Calculated properties

1. AlN, nitrogen–aluminum divacancy, charge -1, spin 1/2, about Cs symmetry, nucleus: Al with 3 N at 1.82 to 1.84 Å, 3.37 Å from the atom with the most spin: DD-PBE0 on HSE06 geometries (remark: the isotropic part lacks core polarization) isotropic ²⁷Al hyperfine coupling a 25.5 MHz, axial ²⁷Al hyperfine coupling b (A∥ = a + 2b) 10.2 MHz
2. alpha-Al₂O₃, complex formed by an aluminum vacancy and silicon on the aluminum site, charge +1, spin 3/2, about C3 symmetry, nucleus: Al with 6 O at 1.85 to 1.96 Å, 4.0 Å from the atom with the most spin, mean of 3 alike: r²SCAN on HSE06 geometries (remark: the ground state is unsure; the isotropic part lacks core polarization) isotropic ²⁷Al hyperfine coupling a 1.37 MHz, axial ²⁷Al hyperfine coupling b (A∥ = a + 2b) 0.70 MHz
3. Si, aluminum interstitial, charge +2, spin 1/2, about Td symmetry, nucleus: Al with 10 Si at 2.48 to 2.77 Å, part of the defect and with the most spin: PBEsol on HSE06 geometries (remark: another electronic state than HSE06's; not a gapped ground state in this method; the isotropic part lacks core polarization) isotropic ²⁷Al hyperfine coupling a 1.06 MHz, axial ²⁷Al hyperfine coupling b (A∥ = a + 2b) 0.00 MHz
4. monoclinic HfO2 (space group P21/c), Al on Hf's site next to interstitial F, charge -1, spin 1/2, about C1 symmetry, nucleus: Al with 5 O at 1.83 to 2.13 Å, part of the defect, 3.58 Å from the atom with the most spin: PBEsol on HSE06 geometries (remark: this charge is never the stable one; the isotropic part lacks core polarization) isotropic ²⁷Al hyperfine coupling a -0.23 MHz, axial ²⁷Al hyperfine coupling b (A∥ = a + 2b) 0.29 MHz
5. GaInO₄Zn (space group P2/m), complex formed by a zinc vacancy and aluminum on the gallium site, Ga and Zn ordered in rows, charge -1, spin 1/2, about C1 symmetry, nucleus: Al with 5 O at 1.81 to 1.99 Å, part of the defect, 3.98 Å from the atom with the most spin: DD-PBE0 on HSE06 geometries (remark: this charge is never the stable one; the isotropic part lacks core polarization) isotropic ²⁷Al hyperfine coupling a -0.22 MHz, axial ²⁷Al hyperfine coupling b (A∥ = a + 2b) 0.27 MHz